orthorhombic CsHg<sub>2</sub>GaTe<sub>4</sub> (#23) | PET-OMat-S (machine-learned potential) (remark: without LO-TO splitting) | top zone-centre optical mode 195 cm⁻¹